Computed values

hybrid DFT (HSE06) gives YAlCO in P63mc (remark: without LO-TO splitting) a highest zone-center phonon of 803 cm⁻¹.

HISS predicts that tetragonal GaRhSr in #129 (-0.75% biaxial strain parallel to (001)) (remark: without LO-TO splitting) has a highest zone-center phonon of 248 cm⁻¹.